DFT results

r2SCAN run on InGaZnO4 (amorphous, quench rate = 270 K/ps), O atom (bonded to 2 Ga and 1 Zn; 3.85 Å from the defect) at an O vacancy (charge +2; the missing O was bonded to 1 Ga and 2 Zn; nearest metals Ga at 2.0 Å, Ga at 3.0 Å, Zn at 3.0 Å, Zn at 3.0 Å and Ga at 3.1 Å) (remark: not checked against measurements; a learned potential made the glass; includes a lasting rearrangement of the glass; without the cell's charged background, about 0.2 eV higher per unit of positive charge; with the core hole its sign may differ) finished: ΔEB(O 1s, initial state) with respect to the pristine-film O average = 0.45 eV, initial-state O 1s core-level binding energy shift relative to the same atom in the defect-free structure = 0.20 eV